Compound	Symmetry	Case	Method	IP [eV]
tetragonal Sc2WO6(001)	No. 136	Sc termination above 2 O, from the bulk band edges	r²SCAN	4.75
ZnPdPt2O6	Cmmm	(021) surface, ending in 2 O over O, from the bulk band edges	r²SCAN	6.09
monoclinic PbZrO3 (lead(II) zirconate)	No. 8	(010) surface plane, O termination above O and 2 Zr, from the bulk band edges	HSE06	6.03
trigonal Nb3Cl8 (triniobium octachloride)	No. 164	(0001) surface plane, Cl termination above 3 Cl, from the bulk band edges	r²SCAN+rVV10	4.94